DFT results

FeCo4Pd5 (space group Pmmm, orthorhombic)
functional: EAM (force field)
average volume per atom: 13 Å3/atom

TiRhCuSn (space group F-43m, cubic), Hf atom occupying a Ti lattice site, 1 of 8 replaced
functional: revPBE0
calculated max. energy gap near E_F: 0.875 eV
calculated occupied-unoccupied gap: 0.875 eV

CdSe (space group Fm-3m, cubic), As atom occupying a Cd lattice site, 1 of 16 replaced
functional: r²SCAN
remark: doubtful
ΔE_sub: 1.5 eV

Ce3UB3C5 (space group Pmm2, orthorhombic)
functional: r²SCAN
electronic density of states near the Fermi level (within about 0.4 eV): 0.732 states/eV per atom

Ba2SnTeS6 (space group Pmn2_1, orthorhombic)
functional: HSE06
remark: doubtful: the result may have an error that comes from the set-up or the analysis
R at 589 nm: 35.33 %
optical constant n at 589 nm: 3.800
absorption index k at 589 nm: 0.683
optical constant n at 193 nm: 1.903
absorption index k at 193 nm: 2.154

Ti2VC3 (space group I4/mmm, tetragonal)
functional: r²SCAN
electronic density of states near the Fermi level (within about 0.2 eV): 0.339 states/eV per atom

ScSe (space group P-6m2, hexagonal)
functional: rMS-RPBEl
electronic density of states near the Fermi level (within about 0.2 eV): 1.328 states/eV per atom
average v_F: 2.416 10⁵ m/s

Sc4Pd2AgIn (space group R-3m, rhombohedral), (10-10)-oriented surface, 6.8 Å slab
functional: PBEsol
vacuum work function: 3.6 eV

HfSSe (space group Cm)
functional: rev-vdW-DF2
average volume per atom: 24 Å3/atom

TaWSSe3 (space group P3m1, trigonal), Ga atom occupying a W lattice site (next to 6 Se), 1 of 6 replaced
functional: r²SCAN
remark: doubtful: it includes the strain energy of another functional's geometry
ΔE_sub: 3.5 eV

Rb2TiCl4Br2 (space group I4/mmm)
functional: r²SCAN
average volume per atom: 30 Å3/atom

La6P5S (space group C2/m, monoclinic)
functional: HSE03
electronic density of states near the Fermi level (within about 0.4 eV): 0.176 states/eV per atom

NiAu2Sn4 (space group C2/m, monoclinic)
functional: HSE12s
calculated band gap: 0.0 eV

LaFe4Al8 (space group I4/mmm, tetragonal), neutral O interstitial, cell size N_atoms = 26
functional: HSE06
electronic density of states near the Fermi level (within about 0.4 eV): 0.270 states/eV per atom
spin polarization P close to the Fermi level: -19.81 %
total spin magnetic moment of the cell: 19.55 μ_B
maximum local spin moment: 2.783 μ_B

PtNiAl2 (space group I-4m2, tetragonal), neutral Ni vacancy, cell size N_atoms = 36
functional: r²SCAN
average nearest-neighbor outward relaxation at the defect site: -0.017 angstrom
max. displacement of host atoms: 0.088 angstrom

Na2Fe2OSe2 (space group I4/mmm, tetragonal)
functional: HSE06
magnetic moment per atom: 1.1 μB per atom

La3Al5SnO14 (space group P321, trigonal)
functional: MACE-MPA-0 (machine-learned potential)
Voigt–Reuss–Hill shear modulus: 44.78 GPa
Hill Young's modulus E_H: 120.5 GPa
C11: 172.6 GPa
C12: 101.3 GPa
C13: 96.22 GPa
C33: 248.9 GPa

LaAu3Ge (space group Cm, monoclinic), (010)-oriented surface, 6.5 Å slab
functional: HSE06
calculated band gap: 0.0 eV

D019 MoCo3, vanadium atom occupying a Co lattice site, 1 of 18 replaced
functional: PBEsol
ΔE_sub: 0.5 eV

MgCu2SnTe4 (space group P-42m, tetragonal), Sb atom occupying a Te lattice site, 1 of 16 replaced
functional: r²SCAN
ΔE_sub: 1.1 eV

LiEuO2 (space group Pnma), (100) surface, 11.3 Å film
functional: HSE06
remark: doubtful
CBM depth below vacuum: 3.4 eV

Ca2Zn2SiGe (space group P-6m2)
functional: r2SCAN+D3(BJ)
average volume per atom: 21 Å3/atom

SrAgIn2 (space group R-3m)
functional: optPBE-vdW
lowest optical-branch frequency at the BZ center (negative for an imaginary mode): 44.70 1/cm

Mo4BSi (space group P4/mcc, tetragonal)
functional: LDA
remark: doubtful: it includes the strain energy of another functional's geometry
heat of formation: -0.3 eV/atom

fcc Ag, (311)-oriented surface, 7.3 Å slab
functional: mBEEF
vacuum work function: 4.2 eV
measured: Ag (fcc, Fm-3m): work function 4.3 eV

Gd2Pd4SiGe3 (space group Amm2, orthorhombic)
functional: SevenNet-0 (machine-learned potential)
B_0: 112 GPa

Au3Cu2 (space group C2/m)
functional: PBEsol
remark: without LO-TO splitting
highest-frequency Γ mode without LO–TO splitting: 184 1/cm

sillimanite (Al2SiO5) (space group Pnma), Te substituting for Al (4-fold site), 1 in 16
functional: LDA
total spin magnetic moment of the cell: 0.999 μ_B
maximum local spin moment: 0.370 μ_B

Y4SiSe3 (space group I4/mmm, tetragonal)
functional: r2SCAN+SOC
electronic density of states near the Fermi level (within about 0.2 eV): 0.338 states/eV per atom

Nb2Sn2Te3S3Se2 (space group Cm, monoclinic)
functional: PET-OMat-S (machine-learned potential)
remark: doubtful: it includes the strain energy of another functional's geometry
ΔE_mix vs. Pm NbSnS3Se and Pm NbSnTe3Se: 1.889 meV per atom

MgFeCo3O8 (space group R-3m, rhombohedral)
functional: PBEsol
electronic density of states near the Fermi level (within about 0.4 eV): 0.660 states/eV per atom
spin polarization P close to the Fermi level: -60.15 %
maximum local spin moment: 1.528 μ_B

Cu2ZnAl2 (space group Pmmn, orthorhombic), (100)-oriented surface, 6.1 Å slab
functional: PBEsol
vacuum work function: 4.5 eV